Relaxed structures from a DFT study of atomic Cl adsorbed on Si-terminated TaSi2(10-12) precovered with 9.2 Cl per nm²

They can include metastable forms and reference structures, such as a clean host or a free molecule. Learned potentials proposed many of the starting structures, and made any amorphous part.

A slab (Cl15Si60Ta27), relaxed in rev-vdW-DF2 with the first 45 atoms held:
102
Lattice="14.3049 0 0 -4.6427 10.6756 0 0 0 22.5" pbc="T T F"
Si 10.787 1.638 6
Si 6.519 2.264 6.038
Si -0.298 5.197 6
Si 9.74 5.822 6.038
Si 2.923 8.755 6
Si -1.344 9.381 6.038
Si 13.721 0.529 6.488
Si 2.636 4.087 6.488
Si 5.857 7.646 6.488
Ta 8.317 0.564 6.88
Si 4.068 1.101 6.86
Ta 11.538 4.123 6.88
Si 7.289 4.66 6.86
Ta 0.454 7.681 6.88
Si 10.509 8.218 6.86
Ta 0.257 3.004 7.31
Ta 3.478 6.563 7.31
Ta 6.698 10.121 7.31
Ta 1.67 0.107 7.74
Ta 4.891 3.665 7.74
Ta 8.112 7.224 7.74
Si 9.069 3.049 7.759
Si -2.015 6.607 7.759
Si 1.205 10.166 7.759
Si 12.182 1.921 8.132
Si 1.098 5.48 8.132
Si 4.319 9.038 8.132
Si 6.761 2.045 8.581
Si 2.493 2.671 8.62
Si 9.981 5.604 8.581
Si 5.714 6.229 8.62
Si -1.103 9.162 8.581
Si 8.935 9.788 8.62
Si 9.695 0.936 9.069
Si -1.389 4.494 9.069
Si 1.831 8.053 9.069
Si 0.042 1.508 9.442
Si 3.263 5.067 9.442
Si 6.483 8.625 9.442
Ta 4.291 0.971 9.461
Ta 7.512 4.53 9.461
Ta 10.733 8.088 9.461
Ta 10.536 3.411 9.891
Ta -0.548 6.97 9.891
Ta 2.672 10.528 9.891
Ta 11.959 0.498 10.295
Si 5.051 3.481 10.346
Ta 0.869 4.078 10.272
Ta 4.098 7.63 10.314
Si -2.797 10.556 10.319
Si 8.286 7.013 10.354
Si 8.179 2.322 10.682
Si 11.383 5.873 10.684
Si 0.287 9.425 10.659
Si 4.92 10.235 11.142
Si 2.679 2.432 11.228
Si 1.72 6.642 11.187
Si 9.178 9.527 11.229
Si 12.762 3.069 11.283
Si 5.873 6.002 11.305
Si 5.684 1.366 11.709
Si 8.855 4.878 11.681
Si -2.232 8.486 11.81
Ta 6.754 8.592 11.947
Ta 0.258 1.367 11.981
Ta 3.442 4.93 11.982
Si 10.378 1.945 12.11
Si -0.753 5.401 12.121
Si 2.42 9.03 12.059
Ta 3.367 0.204 12.397
Ta 6.564 3.752 12.505
Ta 9.751 7.276 12.553
Ta 7.948 0.839 12.765
Si 1.097 3.717 12.83
Ta 11.106 4.527 12.82
Ta 0.109 7.985 12.784
Si 12.033 0.409 12.928
Si 4.448 8.12 12.932
Si 4.047 2.745 13.278
Si 7.33 6.409 13.272
Si -3.649 10.002 13.283
Si 0.962 10.322 13.578
Si 8.96 3.028 13.696
Si -2.092 6.797 13.667
Si 1.185 5.777 13.793
Si 5.319 10.209 13.904
Cl 3.911 6.324 14.148
Si -0.723 1.835 14.229
Cl 9.679 5.65 14.617
Cl 9.427 8.827 14.663
Cl -2.089 10.383 14.828
Cl 12.381 3.553 14.858
Cl 6.314 3.902 14.879
Cl 6.784 0.715 15.059
Cl 0.709 8.62 15.191
Cl 3.408 2.767 15.286
Cl 6.868 6.903 15.276
Cl 9.292 2.745 15.757
Cl -2.05 6.978 15.757
Cl 1.183 5.431 15.853
Cl 5.638 9.949 15.953
Cl -0.297 1.216 16.15

A slab (Cl15Si60Ta27), relaxed in rev-vdW-DF2 with the first 45 atoms held:
102
Lattice="14.3049 0 0 -4.6427 10.6756 0 0 0 22.5" pbc="T T F"
Si 10.787 1.638 6
Si 6.519 2.264 6.038
Si -0.298 5.197 6
Si 9.74 5.822 6.038
Si 2.923 8.755 6
Si -1.344 9.381 6.038
Si 13.721 0.529 6.488
Si 2.636 4.087 6.488
Si 5.857 7.646 6.488
Ta 8.317 0.564 6.88
Si 4.068 1.101 6.86
Ta 11.538 4.123 6.88
Si 7.289 4.66 6.86
Ta 0.454 7.681 6.88
Si 10.509 8.218 6.86
Ta 0.257 3.004 7.31
Ta 3.478 6.563 7.31
Ta 6.698 10.121 7.31
Ta 1.67 0.107 7.74
Ta 4.891 3.665 7.74
Ta 8.112 7.224 7.74
Si 9.069 3.049 7.759
Si -2.015 6.607 7.759
Si 1.205 10.166 7.759
Si 12.182 1.921 8.132
Si 1.098 5.48 8.132
Si 4.319 9.038 8.132
Si 6.761 2.045 8.581
Si 2.493 2.671 8.62
Si 9.981 5.604 8.581
Si 5.714 6.229 8.62
Si -1.103 9.162 8.581
Si 8.935 9.788 8.62
Si 9.695 0.936 9.069
Si -1.389 4.494 9.069
Si 1.831 8.053 9.069
Si 0.042 1.508 9.442
Si 3.263 5.067 9.442
Si 6.483 8.625 9.442
Ta 4.291 0.971 9.461
Ta 7.512 4.53 9.461
Ta 10.733 8.088 9.461
Ta 10.536 3.411 9.891
Ta -0.548 6.97 9.891
Ta 2.672 10.528 9.891
Ta 11.955 0.506 10.304
Si 5.059 3.481 10.307
Ta 4.094 7.616 10.308
Ta 0.842 4.086 10.369
Si 8.295 7.009 10.363
Si -2.8 10.566 10.354
Si 8.182 2.321 10.685
Si 11.39 5.866 10.691
Si 0.301 9.426 10.66
Si 2.756 2.446 11.098
Si 4.919 10.203 11.132
Si 9.131 9.514 11.224
Si 12.754 3.038 11.346
Si 5.896 5.994 11.26
Si 1.679 6.628 11.28
Si 8.865 4.873 11.64
Si 5.683 1.363 11.67
Si -2.184 8.451 11.727
Ta 3.512 4.909 11.945
Si -0.821 5.467 12.047
Ta 6.714 8.533 11.951
Si 2.445 9.01 12.033
Ta 0.357 1.416 12.128
Si 10.329 1.96 12.138
Ta 6.567 3.742 12.418
Ta 3.331 0.253 12.499
Ta 9.754 7.259 12.589
Ta 7.945 0.804 12.757
Ta 11.061 4.504 12.823
Ta 0.106 8.049 12.849
Si 11.939 0.313 12.919
Si 4.408 7.94 12.906
Si 1.271 4.016 12.961
Si 4.229 2.755 13.173
Si -3.728 9.821 13.236
Si 7.278 6.297 13.296
Si 0.999 10.373 13.454
Si 8.814 3.089 13.693
Si -2.036 6.737 13.71
Si 5.228 10.04 13.849
Si 2.068 2 14.013
Cl 3.749 6.253 14.116
Si 13.273 1.656 14.295
Cl 9.676 5.638 14.617
Cl 9.304 8.746 14.694
Cl 5.559 3.36 14.846
Cl 0.647 4.811 14.812
Cl -2.033 9.855 14.798
Cl 12.101 3.402 14.891
Cl 6.826 0.392 15.091
Cl 0.975 7.958 15.063
Cl 6.751 6.501 15.334
Cl 8.949 2.829 15.786
Cl -1.98 6.71 15.811
Cl 5.524 9.746 15.897
Cl 2.222 2.202 16.063
Cl 13.43 0.898 16.218

A slab (Cl15Si60Ta27), relaxed in rev-vdW-DF2 with the first 45 atoms held:
102
Lattice="14.3049 0 0 -4.6427 10.6756 0 0 0 22.5" pbc="T T F"
Si 10.787 1.638 6
Si 6.519 2.264 6.038
Si -0.298 5.197 6
Si 9.74 5.822 6.038
Si 2.923 8.755 6
Si -1.344 9.381 6.038
Si 13.721 0.529 6.488
Si 2.636 4.087 6.488
Si 5.857 7.646 6.488
Ta 8.317 0.564 6.88
Si 4.068 1.101 6.86
Ta 11.538 4.123 6.88
Si 7.289 4.66 6.86
Ta 0.454 7.681 6.88
Si 10.509 8.218 6.86
Ta 0.257 3.004 7.31
Ta 3.478 6.563 7.31
Ta 6.698 10.121 7.31
Ta 1.67 0.107 7.74
Ta 4.891 3.665 7.74
Ta 8.112 7.224 7.74
Si 9.069 3.049 7.759
Si -2.015 6.607 7.759
Si 1.205 10.166 7.759
Si 12.182 1.921 8.132
Si 1.098 5.48 8.132
Si 4.319 9.038 8.132
Si 6.761 2.045 8.581
Si 2.493 2.671 8.62
Si 9.981 5.604 8.581
Si 5.714 6.229 8.62
Si -1.103 9.162 8.581
Si 8.935 9.788 8.62
Si 9.695 0.936 9.069
Si -1.389 4.494 9.069
Si 1.831 8.053 9.069
Si 0.042 1.508 9.442
Si 3.263 5.067 9.442
Si 6.483 8.625 9.442
Ta 4.291 0.971 9.461
Ta 7.512 4.53 9.461
Ta 10.733 8.088 9.461
Ta 10.536 3.411 9.891
Ta -0.548 6.97 9.891
Ta 2.672 10.528 9.891
Ta 11.95 0.506 10.306
Si 5.026 3.453 10.339
Ta 0.876 4.069 10.313
Ta 4.089 7.642 10.315
Si -2.814 10.565 10.32
Si 8.291 7.035 10.353
Si 8.205 2.308 10.661
Si 11.388 5.876 10.685
Si 0.274 9.414 10.67
Si 2.807 2.451 11.125
Si 4.913 10.242 11.144
Si 1.739 6.599 11.228
Si 9.158 9.542 11.215
Si 12.754 3.045 11.317
Si 5.873 6.037 11.254
Si 5.668 1.362 11.646
Si 8.91 4.908 11.618
Si -2.232 8.475 11.782
Ta 6.729 8.576 11.95
Ta 0.317 1.397 12.048
Si 10.32 1.99 12.147
Ta 3.496 4.866 12.067
Si -0.816 5.438 12.072
Si 2.371 9.078 12.053
Ta 6.633 3.789 12.305
Ta 3.294 0.202 12.428
Ta 9.709 7.292 12.576
Ta 7.919 0.854 12.78
Ta 11.098 4.535 12.831
Ta 0.1 7.972 12.802
Si 11.949 0.41 12.94
Si 1.095 3.826 12.874
Si 4.403 8.194 12.913
Si 7.273 6.314 13.265
Si -3.743 9.906 13.278
Si 0.866 10.394 13.612
Si 2.737 2.303 13.696
Si 8.815 3.16 13.687
Si -2.117 6.811 13.689
Si 5.282 10.198 13.939
Cl 4.979 3.754 14.048
Si 0.998 5.841 13.959
Cl 3.724 6.528 14.169
Si 13.421 1.735 14.263
Cl 9.685 5.665 14.607
Cl 9.194 8.794 14.652
Cl -2.202 10.024 14.828
Cl 12.319 3.546 14.876
Cl 6.698 0.864 15.04
Cl 0.712 8.735 15.202
Cl 6.73 6.46 15.306
Cl 2.578 2.523 15.777
Cl 9.084 2.843 15.765
Cl -2.04 6.877 15.792
Cl 1.127 5.57 16.016
Cl 5.619 9.828 15.965
Cl 13.688 1.042 16.194

A slab (Cl14Si60Ta27), relaxed in rev-vdW-DF2 with the first 45 atoms held:
101
Lattice="14.3049 0 0 -4.6427 10.6756 0 0 0 22.5" pbc="T T F"
Si 10.787 1.638 6
Si 6.519 2.264 6.038
Si -0.298 5.197 6
Si 9.74 5.822 6.038
Si 2.923 8.755 6
Si -1.344 9.381 6.038
Si 13.721 0.529 6.488
Si 2.636 4.087 6.488
Si 5.857 7.646 6.488
Ta 8.317 0.564 6.88
Si 4.068 1.101 6.86
Ta 11.538 4.123 6.88
Si 7.289 4.66 6.86
Ta 0.454 7.681 6.88
Si 10.509 8.218 6.86
Ta 0.257 3.004 7.31
Ta 3.478 6.563 7.31
Ta 6.698 10.121 7.31
Ta 1.67 0.107 7.74
Ta 4.891 3.665 7.74
Ta 8.112 7.224 7.74
Si 9.069 3.049 7.759
Si -2.015 6.607 7.759
Si 1.205 10.166 7.759
Si 12.182 1.921 8.132
Si 1.098 5.48 8.132
Si 4.319 9.038 8.132
Si 6.761 2.045 8.581
Si 2.493 2.671 8.62
Si 9.981 5.604 8.581
Si 5.714 6.229 8.62
Si -1.103 9.162 8.581
Si 8.935 9.788 8.62
Si 9.695 0.936 9.069
Si -1.389 4.494 9.069
Si 1.831 8.053 9.069
Si 0.042 1.508 9.442
Si 3.263 5.067 9.442
Si 6.483 8.625 9.442
Ta 4.291 0.971 9.461
Ta 7.512 4.53 9.461
Ta 10.733 8.088 9.461
Ta 10.536 3.411 9.891
Ta -0.548 6.97 9.891
Ta 2.672 10.528 9.891
Ta 11.95 0.506 10.299
Si 5.029 3.444 10.341
Ta 0.877 4.062 10.318
Ta 4.089 7.645 10.32
Si -2.822 10.586 10.309
Si 8.282 7.026 10.352
Si 8.197 2.295 10.676
Si 11.404 5.848 10.676
Si 0.253 9.44 10.677
Si 2.815 2.466 11.129
Si 4.925 10.251 11.124
Si 1.729 6.597 11.207
Si 9.159 9.554 11.21
Si 12.757 3.053 11.304
Si 5.876 6.037 11.264
Si 5.638 1.353 11.717
Si 8.896 4.906 11.664
Si -2.25 8.51 11.735
Ta 6.738 8.575 11.941
Ta 0.303 1.399 12.047
Si 2.342 9.014 12.017
Ta 3.495 4.892 12.072
Si -0.746 5.411 12.091
Si 10.322 1.98 12.152
Ta 6.624 3.767 12.312
Ta 3.259 0.22 12.424
Ta 9.674 7.322 12.578
Ta 7.926 0.771 12.789
Ta 11.091 4.486 12.838
Ta 0.043 7.927 12.776
Si 12.006 0.442 12.914
Si 1.108 3.86 12.907
Si 4.415 8.368 12.923
Si 7.276 6.309 13.272
Si -3.753 9.924 13.282
Si -2.232 6.756 13.39
Si 0.874 10.255 13.522
Si 2.787 2.361 13.694
Si 8.767 3.08 13.713
Si 1.247 5.948 13.933
Si 5.38 10.296 13.973
Cl 4.964 3.78 14.066
Cl 3.805 6.608 14.143
Si 13.473 1.775 14.275
Cl 9.861 5.747 14.71
Cl 9.174 8.828 14.656
Cl 12.314 3.546 14.902
Cl -2.266 10.195 14.884
Cl 6.715 0.477 15.084
Cl -1.214 7.359 15.147
Cl 6.783 6.428 15.324
Cl 2.603 2.581 15.781
Cl 8.959 2.904 15.809
Cl 1.392 5.672 16.016
Cl 5.71 9.916 15.994
Cl 13.71 1.064 16.203
